Computed values

crystal; space group; case; method; density of states within about 0.4 eV of the Fermi level [states/eV per atom]
Ir4NiCoSi4; P-3m1; 2:2 superlattice; DFT (PBEsol); 0.359